First-principles data

- LaGaO3 (Pm-3m): GGA-PBEsol (remark: doubtful) hole mass (harmonic mean over directions) 0.976 m_e
- cubic perovskite PbSnO3 (Pm-3m, no. 221): r²SCAN (remark: doubtful) hole mass (harmonic mean over directions) 1.432 m_e
- CdClI (P21/m, no. 11), [001] axis strained uniaxially by +1.2%: TASK (remark: doubtful) hole mass (harmonic mean over directions) 0.810 m_e
- C18H12Br4 (P-1, no. 2), biaxial ε_∥ = +1.2%, (001) plane: rVV10 (remark: doubtful) hole mass (harmonic mean over directions) 0.526 m_e